Simulation summary

| formula | symmetry | system | method | remark | result |
|---|---|---|---|---|---|
| SiO2 on Si3N4 | - | Si atom (bonded to 3 O at 1.70 to 1.74 Å; 1.7 Å from the defect's centre; 1.7 Å into the amorphous SiO2 from the interface) at an O vacancy (charge -1; spin moment 1 μB; 2.7 Å into the amorphous SiO2 from the interface) in a stack | PBEsol ΔSCF on HSE06 geometries | atoms' shifts narrowly missed their lab check; one small model of the interface; the frozen core made Si's shifts 12% too large in test molecules | Si 2p core-level shift in the initial-state approximation, with respect to the same atom in the absence of the defect -2.08 eV; contribution of final-state screening to the silicon 2p XPS shift compared with the same atom without the defect -0.98 eV |
| SiO2/4H-SiC(11-20) interface | - | Si atom (bonded to 4 C at 1.78 to 1.90 Å; bonded to the added C; 5.1 Å into the 4H-SiC from the interface) at interstitial C (charge 0; spin moment 2 μB; 6.4 Å into the 4H-SiC from the interface) in a stack | PBEsol ΔSCF on HSE06 geometries | atoms' shifts narrowly missed their lab check; one small model of the interface; the frozen core made Si's shifts 12% too large in test molecules | Si 2p core-level shift in the initial-state approximation, with respect to the same atom in the absence of the defect -0.30 eV; contribution of final-state screening to the silicon 2p XPS shift compared with the same atom without the defect -0.05 eV |
| Si | - | platinum-hydrogen pair (Pt_Si–H_i), charge +1, atom: Si with 1 H at 1.75 Å, 3 Si at 2.32 to 2.37 Å and 1 Pt at 2.42 Å, 1.8 Å from the defect | r2SCAN ΔSCF | such values missed their lab check; one k-point can split like atoms by about 0.3 eV; the frozen core may make Si's shifts 10 to 20% too large | initial-state component of the silicon 2p XPS chemical shift, referenced to the defect-free host 0.75 eV |
| SiO2/Si(001) (model 2) | - | Si atom (bonded to 4 Si at 2.32 to 2.39 Å; 2.5 Å from the defect's centre; 1.4 Å into the Si from the interface) at an O vacancy with added H (charge 0; spin moment 1 μB; 1.1 Å into the Si from the interface) in a stack | PBEsol ΔSCF on HSE06 geometries | atoms' shifts narrowly missed their lab check; one small model of the interface; the passivant doesn't stay bonded at the defect; the frozen core made Si's shifts 12% too large in test molecules | Si 2p core-level shift in the initial-state approximation, with respect to the same atom in the absence of the defect -0.48 eV; contribution of final-state screening to the silicon 2p XPS shift compared with the same atom without the defect -0.28 eV |
| Si3N4/Si(001) | - | Si atom (bonded to 1 H at 1.50 Å and 3 Si at 2.36 to 2.40 Å; bonded to the added H; 2.4 Å into the Si from the interface) at a Si vacancy with added 2 H (charge +1; spin moment 1 μB; 3.8 Å into the Si from the interface) in a stack | PBEsol ΔSCF on HSE06 geometries | atoms' shifts narrowly missed their lab check; one small model of the interface; the frozen core made Si's shifts 12% too large in test molecules | initial-state component of the Si 2p binding-energy shift, referenced to the average peak position inside the pristine silicon 0.01 eV; Si 2p final-state shift, referenced to the mean peak position in the interior of the pristine Si 0.19 eV |
| quartz (SiO2) | P3221 | carbon-hydrogen pair (C_O–H_i), charge +1, atom: Si with 3 O at 1.59 to 1.61 Å and 1 C at 1.87 Å, 1.9 Å from the defect | r2SCAN ΔSCF | such values missed their lab check; the frozen core may make Si's shifts 10 to 20% too large | initial-state component of the silicon 2p XPS chemical shift, referenced to the defect-free host 1.08 eV |